barium chromium sulfide Ba3Cr2S6 in R-3c, no. 167, N(S), 1 in every 24 substituted by r²SCAN (remark: not the ground state) → total magnetic moment per cell 23 Bohr magnetons, highest spin moment of any atom 3.485 Bohr magnetons
sodium mercury fluoride Na2HgF4 in C2/m, no. 12, (001) facet, t_film = 5.1 Å by PBEsol → E_vac − E_VBM 6.51 eV
barium gallium germanide BaGa2Ge2 in Cmcm, no. 63, (010) facet, t_film = 10.7 Å by HSEsol → electronic density of states near the Fermi level (within about 0.2 eV) 0.284 states/eV per atom
barium nickel silicide BaNi2Si in Pmmn, no. 59, (100) facet, t_film = 10.0 Å by TM (remark: doubtful: it includes the strain energy of another functional's geometry) → surface energy per unit area 1.36 J/m2
Cu2Cr3AsS8 in R-3m, no. 166, H(i)^0, 28-atom supercell, referenced to the pure elements by MACE-MPA-0 (machine-learned potential) → energy of formation 0.39 eV
intermetallic Rh3Cu in I4/mmm, no. 139, (100) facet, t_film = 9.3 Å by EV93 → electronic density of states near the Fermi level (within about 0.2 eV) 1.800 states/eV per atom
CaMgInZn4 in I-4m2 by LDA (remark: doubtful: it includes the strain energy of another functional's geometry) → energy relative to the composition-weighted average of CaMg2Zn4 and CaIn2Zn4 in their I4/mmm forms -30.94 meV/atom
CaTaGe in P4/nmm, (101) surface, 10.8 Å film by LDA → work function Φ 2.80 eV